Simulation summary

Compound, Space group, Case, Functional, Result
HfCo2Si2, I4/mmm, -, GGA-PBEsol, phonon-induced electrical resistivity parallel to the basal plane at 300 K 18.55 μΩ cm; c-axis resistivity due to electron-phonon scattering at 300 K 7.603 μΩ cm; electron-phonon mass enhancement parameter λ 0.217; electronic mean free path at T = 300 K 10.43 nm
In2AlAsSb2, I-4m2, +4.5% biaxial strain in the (001) plane, r²SCAN, volume per atom 32.2 Å^3/atom